Simulation summary

crystal; case; method; remark; result
SiH2(NMe2)2 adsorbed on α-cristobalite SiO2(101) with 2.4 OSiMe3 and 2.4 OH per nm²; associative (non-dissociative) adsorption at 0.61 nm⁻²; RPBE-D3//r2SCAN+rVV10; "not checked against measurements; distant slab atoms move, so it may depend on the cell's size; one of several forms of this termination"; E_ads (negative for stable adsorption) -0.59 eV
Nb(OEt)5 adsorbed on hydroxylated α-Al2O3(0001), with 15.3 bridging OH per nm²; coverage 0.73 per nm², intact; r2SCAN+rVV10; "not checked against measurements; counts from the monomer, though the vapour can be largely dimers"; E_ads (negative for stable adsorption) -1.97 eV
TiCl4/hydroxylated m-HfO2(-111), OH density 2.3 nm⁻² terminal and 2.3 nm⁻² bridging; associative (non-dissociative) adsorption at 0.76 nm⁻²; ωB97M-V//r2SCAN+rVV10; "not checked against measurements; a bond of the surface opens"; E_ads (negative for stable adsorption) -2.60 eV
HBr adsorbed on fluorinated wurtzite ZnO(10-10), with 11.9 F per nm²; coverage 0.75 per nm², intact; HSE06-D3//r2SCAN+rVV10; "not checked against measurements; the surface is metastable, as it has a lower form; at best metastable, as a reacted form is lower in r2SCAN+rVV10"; E_ads (negative for stable adsorption) -0.38 eV
NH3 adsorbed on the Ru(10-15) surface precovered with 8.9 × 10^14 O atoms/cm²; surface cell area 1.35 nm²; rev-vdW-DF2; "this method missed its lab check on clean surfaces; the layer rearranges into a higher form than its reference, and a lower one may exist; the search may have missed a lower arrangement of the layer"; "adsorption energy (negative values indicate binding) -1.60 eV; ΔΔE_ads vs. clean surface (positive = weaker binding) -0.25 eV"
C2H4 on rutile TiO2(110) with a chlorinated surface of 2.6 terminal and 2.6 bridging Cl per nm²; associative (non-dissociative) adsorption at 0.87 nm⁻²; rev-vdW-DF2//r2SCAN+rVV10; "not checked against measurements; depends on the slab's thickness"; E_ads (negative for stable adsorption) -0.43 eV
N2H4 adsorbed on Si(111) with monolayer CH3 termination of the top Si atoms; associative (non-dissociative) adsorption at 0.87 nm⁻²; HSE06-D3//r2SCAN+rVV10; not checked against measurements; E_ads (negative for stable adsorption) -0.20 eV
N2O adsorbed on Ir(111) precovered with 2.9 CH2CHCH2 per nm²; 1.03 nm² cell; RPBE//rev-vdW-DF2; the same calculation in rev-vdW-DF2 missed its lab check on clean surfaces; "adsorption energy (negative values indicate binding) 0.23 eV; ΔΔE_ads vs. clean surface (positive = weaker binding) -0.03 eV"